First-principles data

HfTiSi2O8 (space group Immm), (001) surface, 9.6 Å film | r²SCAN | electron affinity: 6.01 eV
Rb$_2$Co$_2$NiS$_4$ (space group Fmmm, no. 69) | r2SCAN+rVV10 | formation energy: -0.88 eV/atom